bare Ir(111), I atom (bonded to H, and to Ir of the surface) of intact adsorbed HI, coverage 0.98 per nm²; r2SCAN on r2SCAN+rVV10 geometries (remark: at best metastable, as a reacted form is lower); ground-state q_Bader(I): 0.28 e; I Bader charge (core-hole state, incl. hole charge): 0.40 e; change in adsorbate Bader electron population from the ground state to the core-hole state (overestimates electron transfer): 0.77
the aqueous oxidation of the Si-H bond of Si(SiH3)(OH)2-H (a cluster model of silicon) by peracetic acid, 3 further explicit waters, etchant at 1 mol/L, multistep oxidation; ωB97M-V/SMD//B3LYP-D4 (remark: this method missed its lab check); ΔE_elec of the intermediate (adduct) vs. separated reactants: -2.1 kJ mol⁻¹; ZPE-uncorrected electronic energy of TS2 relative to separated reactants, H-O forming plus Si-H and O-O breaking: 35.9 kJ mol⁻¹
amorphous In-Ga-Zn-O (In:Ga:Zn = 5:1:3), O atom (bonded to 2 In and 2 Zn; 3.79 Å from the defect) at an O vacancy holding two H (charge 0; as two H on metals; the missing O was bonded to 2 In and 2 Zn; nearest metals In at 2.1 Å, Zn at 2.3 Å, In at 2.4 Å, Zn at 2.6 Å and Zn at 3.7 Å); r2SCAN (remark: not checked against measurements; a learned potential made the glass; with the core hole its sign may differ); initial-state contribution to the O 1s binding energy shift from the average over O atoms in the defect-free film: -0.30 eV; initial-state O 1s core-level shift (CLS) from the same atom's binding energy in the pristine structure: -0.02 eV
Si (silicon), Ag substitutional, charge +1, spin 1, about Cs symmetry, nucleus: Si with 4 Si at 2.35 to 2.36 Å, 5.84 Å from the atom with the most spin, mean of 4 alike; r2SCAN on HSE06 geometries (remark: the ground state is unsure); spin density integrated over the atom's Voronoi cell: 0.016 electrons
GaN (gallium(III) nitride), Al–F complex (Al_Ga–F_N), charge 0, atom: F with 1 Al at 1.75 Å and 1 Ga at 2.00 Å, part of the defect; r2SCAN; F Bader charge q (ground state): -0.92 e
GaSb (gallium antimonide) (F-43m), Ga PKA, one 7.57 eV recoil event along [0.27 -0.77 1] in a 144-atom cell at 0 K, 4-fold coordinated by Sb, launched 48° from the vector to a bonded neighbour, initial line of flight passing 1.1 Å from the Ga atom 4.2 Å ahead; r2SCAN molecular dynamics; ΔE_pot at 652.94 fs (relative to the pristine crystal): 5.43 eV
monoclinic ZrO2 (P21/c), Nb on Zr's site, net spin 1 μB at charge 0 and 2 μB at charge -1; HSE06; total mass-weighted distortion ΔQ (0/-1): 1.37 amu^½ Å; largest single-atom relaxation between charge states 0 and -1: 0.13 Å
monoclinic hafnia, F–La complex (F_O–La_Hf), charge -1, spin 1/2, on the O site with 3 Hf at a mean 2.08 Å, about C1 symmetry, nucleus: Hf with 7 O at 2.04 to 2.25 Å, 5.62 Å from the atom with the most spin; HSE06 (remark: hardly checked against measurements for such a metal; this charge is never the stable one; the orbital term is left out, and may be large; the isotropic part lacks core polarization); isotropic component of the ¹⁷⁷Hf hyperfine tensor: 17.0 MHz; ¹⁷⁷Hf anisotropic hyperfine parameter b (A∥ = a + 2b): -0.42 MHz
4H-silicon carbide, B–O complex (B_Si–O_i), 4H host, defect with charge -1 and Cs point-group symmetry; r2SCAN; B–O bond length at the defect: 1.428 Å; O–C bond length at the defect: 1.416 Å; net integrated spin magnetization: 0 μ_B
O2* → 2 O* on EtCp-precovered Rh(211) (1.7 EtCp/nm²), cell cross-section 1.78 nm^2; optB88-vdW//rev-vdW-DF2 (remark: the same calculation in rev-vdW-DF2 missed its lab check on clean surfaces' barriers; the clean surface's value is doubtful; the clean surface's cell may differ in width); ΔETS relative to the clean surface (gas-phase reference for both): -0.22 eV
the gas-phase protolysis TaH(CH3)3Cl + H2 → TaH2(CH3)3 + HCl; collision-limit rate theory on ωB97M-V//ωB97X-D3(BJ) (remark: this method missed its lab check on rates; no saddle was found, and the real rate may be far lower); log10 k∞ at 100 °C (upper limit, k∞ in cm³ molecule⁻¹ s⁻¹): -30.3; log10 k∞ at 200 °C (upper limit, k∞ in cm³ molecule⁻¹ s⁻¹): -25.4; log10 k∞ at 300 °C (upper limit, k∞ in cm³ molecule⁻¹ s⁻¹): -22.3; log10 k∞ at 400 °C (upper limit, k∞ in cm³ molecule⁻¹ s⁻¹): -20.1
pristine Al(111), C atom (in C4H10AlO; bonded to H, O and 2 C) of the adsorbed product of the step AlMe2(OiPr) → AlMe(OiPr)* + Me*, adsorbed at a surface density of 0.91 × 10¹⁴ per cm²; r2SCAN ΔSCF on r2SCAN+rVV10 geometries (remark: not checked against measurements; the product may have lower forms); core-level C 1s binding-energy shift (relative to C bonded to H, O and 2 C in gaseous AlMe2(OiPr), after adding the adsorbate-free surface's work function): -0.95 eV; initial-state part of the C 1s shift (relative to C bonded to H, O and 2 C in gaseous AlMe2(OiPr), after adding the adsorbate-free surface's work function): 1.15 eV; final-state (screening) part of the C 1s shift (relative to C bonded to H, O and 2 C in gaseous AlMe2(OiPr), after adding the adsorbate-free surface's work function): -2.10 eV